DFT results

SiO2 (amorphous, 4.1 surface OH per nm²), surface Si atom (bonded to 3 O, and to Si of the adsorbate; 1.5 Å below the adsorbate-free surface's top heavy atom) beside reacted SiF2 (inserted into a surface Si-O bond), surface coverage 0.69 nm⁻²; r2SCAN+rVV10 (remark: one small patch, and a learned potential made the glass; the surface is metastable, as it has a lower form; other products may be lower); d_min(Si–O): 1.62 angstrom; longest Si–O bond length: 1.64 angstrom; bond distance r(Si–Si) to the adsorbate: 2.32 angstrom
otherwise H-covered Si(001) with a (2×1) reconstruction, reaction SiCl4(g) → SiCl3* + Cl* (dissociative adsorption) at neighbouring atoms of two dimers in one row (bare Ge and bare Ge), periodic surface cell, 2.36 nm²; r2SCAN+rVV10 (remark: not checked against measurements); E_ads before reaction (negative = bound): -0.35 eV; product energy referenced to the separated reactants: -1.97 eV
InGaZnO4 quenched into the amorphous state at 3 K ps⁻¹, O atom (bonded to 1 In and 2 Ga; 2.91 Å from the defect) at interstitial H (charge -1; as a hydroxyl; nearest metals Ga at 2.3 Å, Ga at 2.5 Å, In at 2.7 Å, In at 2.9 Å and Ga at 2.9 Å); LAK on r2SCAN geometries (remark: such values missed their lab check; a learned potential made the glass; it may ionize in a larger cell; metals trap two of the electrons, and in HSE06 such forms are almost never as stable as charge +1; includes a lasting rearrangement of the glass); ¹⁷O quadrupole coupling C_Q (eQV_zz/h): 5.42 MHz
InP (F-43m) with Ge on 1.56% of the P sites (3.1×10²⁰ cm⁻³), periodic array of neutral dopants, at the undoped r2SCAN+rVV10 lattice, no spin-orbit coupling; TASK on r2SCAN geometries (remark: not checked against measurements); calculated intrinsic band gap of the host material: 1.835 eV
amorphous InGaO_x (In/Ga = 1/2), Ga atom (neighbours O at 1.87, 1.88 and 1.92 Å; H at 1.54 Å; nearest metal In at 2.93 Å; 1.54 Å from the defect) at an O vacancy holding two H (charge 0; as two H on metals; the missing O was bonded to 1 In and 2 Ga; nearest metals Ga at 1.9 Å, In at 2.4 Å, In at 3.1 Å, Ga at 3.3 Å and Ga at 3.4 Å); LAK ΔSCF on r2SCAN geometries (remark: not checked against measurements; a learned potential made the glass; includes a lasting rearrangement of the glass); Ga 2p core-level shift (CLS) from the mean Ga binding energy in the pristine film: -0.34 eV
an adatom of K on free-standing monolayer 2H-MoTe2; HSE06 hybrid DFT (remark: may be a broken-symmetry spin state; such sites, shapes and spins missed their lab check); μ_spin, net, at charge 0: 1 Bohr magnetons
indium-doped wurtzite GaN (8.33% of cation sites), (0001) film, -2% biaxial strain, one Ga44In4N48 SQS, single-domain; r2SCAN+rVV10 (remark: this method missed its lab check); d33,eff of a clamped film along the film normal: 1.47 pm/V
C2H6 adsorbed on the Al/Co-terminated CoAl(110) surface; detailed balance with unit sticking on optB88-vdW//rev-vdW-DF2 (remark: the same calculation in rev-vdW-DF2 missed its lab check on binding energies); log10(k_des/s⁻¹) at 200 °C: 11.3; log10(k_des/s⁻¹) at 300 °C: 11.7; log10(k_des/s⁻¹) at 400 °C: 11.9
dissociative ionization of gaseous TaOF3 into TaOF2 + F⁺ + 2 e⁻ by electron impact; CCSD(T)//ωB97X-D3(BJ) (remark: not checked against measurements); thermochemical onset at 0 K: 23.85 eV
Al substituting for one Si atom in the outermost atomic layer of Si-terminated NiSi2(111); RPBE on rescaled rev-vdW-DF2 geometries (remark: the same calculation in rev-vdW-DF2 missed its lab check on pure metals); substitutional energy of Al at the Si site (μ_Al and μ_Si from the pure solids): -0.21 eV; segregation energy relative to the equivalent site 4.6 Å below the surface (negative if this site is favored): 0.53 eV
amorphous In-Ga-Zn oxide (In:Ga:Zn = 4:2:3), In atom (bonded to 5 O; 2.68 Å from the defect) at an O vacancy holding two H (charge +2; as one H on metal and a hydroxyl; the missing O was bonded to 4 In; nearest metals In at 2.1 Å, In at 2.3 Å, In at 2.6 Å, In at 2.6 Å and In at 3.3 Å); LAK on r2SCAN geometries (remark: such values missed their lab check, which had only other elements; a learned potential made the glass; the sign means little, as η is near 1); C_Q(¹¹⁵In): -319 MHz
(111) slab in vacuum with 8 cation layers cut from bulk rhombohedral HfO2 (space group R3), 5.1 × 5.1 × 5.1 Å cell setting, bare surfaces identified by the as-cleaved polarization direction; r2SCAN+rVV10 (remark: not checked against measurements; the film left that phase as it relaxed, and what it became depends on the search; the k-mesh can miss a band edge); ionization potential of the positively poled surface: 3.59 eV; ionization energy (IE) at the face with negative polarization charge: 7.29 eV; E_vac − E_CBM at the positive polar face: 2.14 eV; P− surface electron affinity: 5.83 eV; calculated bandgap energy (counting any surface states): 1.5 eV
RuAl(110) (clean surface), C atom (bonded to 3 H and O; C-O 1.42 Å; one of 3 alike) of intact adsorbed Ti(OMe)4, surface coverage 1.00 nm⁻²; RPBE ΔSCF on r2SCAN+rVV10 geometries (remark: not checked against measurements); core-level C 1s binding-energy shift (relative to C bonded to 3 H and O in gaseous Ti(OMe)4, after adding the adsorbate-free surface's work function): -1.39 eV
gas-phase dissociation BMe2(OiPr)⁺ → BMe(OiPr)⁺ + CH3; ωB97M-V//ωB97X-D3(BJ) (remark: not checked against measurements); ΔE_diss(0 K): 0.36 eV
gaseous WCl4Br, name: bromotetrachlorotungsten; ωB97M-V//ωB97X-D3(BJ); W 5d weight in the hole orbital created by vertical ionization: 62 %; Cl 3p weight in the hole orbital created by vertical ionization: 26 %; Br 4p weight in the hole orbital created by vertical ionization: 9 %; RMS radius of the vertically ionized orbital: 1.8 angstrom
*MoO2F → *MoO2 + *F over Mo(321); harmonic transition-state theory on r2SCAN+rVV10//rev-vdW-DF2 (remark: the same calculation in rev-vdW-DF2 missed its lab check on barriers); log10(k_f/s⁻¹) at 200 °C: 10.4; log10(k_f/s⁻¹) at 300 °C: 10.8; log10(k_f/s⁻¹) at 400 °C: 11.0; log10 k_b (s⁻¹ per site, unit coverages) at 300 °C: 1.3
V–Te pair (neutral atoms, isolated), energetically lowest electronic state obtained; scalar-relativistic r2SCAN; ε_HOMO(R = 2.2 Å): -4.39 eV
an isolated pair of neutral K and W atoms, lowest electronic state found, relative to the separate atoms; scalar-relativistic Hartree-Fock (remark: not checked against measurements; lacks spin-orbit coupling, which matters here); potential energy of interaction with the atoms 1.6 Å apart: 16.58 eV; potential energy of interaction with the atoms 1.8 Å apart: 8.775 eV; potential energy of interaction with the atoms 2 Å apart: 4.993 eV; potential energy of interaction with the atoms 2.2 Å apart: 2.967 eV; potential energy of interaction with the atoms 2.4 Å apart: 1.767 eV; potential energy of interaction with the atoms 2.6 Å apart: 1.015 eV
single Ir atom on free-standing graphene with a V4 pore formed by removing a C atom together with its three nearest neighbours, 6 rim atoms each capped by one H; HSE06+rVV10 on r2SCAN+rVV10 geometries (remark: the same calculation in r2SCAN+rVV10 missed its lab check); transition-state energy relative to the isolated atom, for passage through the sheet: -1.49 eV; ΔE_TS for passing through the sheet (ref. adatom on pristine sheet): -0.31 eV
Be–B pair (neutral atoms, isolated), sign convention: + for a positive B end, state: lowest found; scalar-relativistic r2SCAN; dipole moment with the atoms 0.6 Å apart: -1.55 D; dipole moment with the atoms 0.7 Å apart: -1.84 D; dipole moment with the atoms 0.8 Å apart: -2.01 D; dipole moment with the atoms 0.9 Å apart: -2.01 D; dipole moment with the atoms 1 Å apart: -1.91 D; dipole moment with the atoms 1.1 Å apart: -1.70 D
Ru(0001) (clean surface), (1-ethyl-1,4-cyclohexadiene)(ethylbenzene)ruthenium adsorbed on a full inhibitor layer of bis(dimethylamino)dimethylsilane (bound by SiMe2(NMe2)2 → SiC6H17N2* + ½ H2; 1.9 per nm²), less one molecule per cell,, simulation cell cross-section 1.57 nm²; r2SCAN+rVV10 (remark: not checked against measurements); molecular adsorption energy (negative if bound): -1.60 eV
otherwise clean Ge(001)-2×1, reaction PH2* → PH* + H* (decomposition of an adsorbed fragment; the group's H moves to a surface Ge atom that is bonded to its site, and its P atom bonds to a surface Ge atom that is bonded to its site) at neighbouring atoms of two dimers in one row (Ge-PH2 and Ge-H), 2.56 nm² cell; rev-vdW-DF2//r2SCAN+rVV10 (remark: not checked against measurements); Δ_rE: -0.02 eV
unsupported (0001) slab of corundum-type α-Al2O3 (space group R-3c) containing 8 cation layers, 4.8 × 4.8 × 13.0 Å cell setting, surface peroxide formed by adding 1 O per face per 20 Å² cell; one-shot HSE06 on r2SCAN+rVV10 orbitals and geometries (remark: not checked against measurements; the k-mesh can miss a band edge); E_vac − E_VBM averaged over both surfaces: 8.10 eV; E_ea averaged over the two sides: 2.13 eV; calculated bandgap energy (counting any surface states): 6.0 eV
Mo/N-terminated β-Mo2N(001) with adsorbed (CH3)2NNH2; r2SCAN+rVV10//rev-vdW-DF2 (remark: the same calculation in rev-vdW-DF2 missed its lab check); surface binding energy of the adsorbate, E_b (negative if bound): -2.02 eV; energy of formation from CH4(g), NH3(g) and H2(g): 1.73 eV